Computed values

- ZnCd2C3N6 in C2/m, +2% biaxial strain in the (010) plane, other dimensions held: DFT-PBEsol (remark: without LO-TO splitting) top optical phonon 1989 cm-1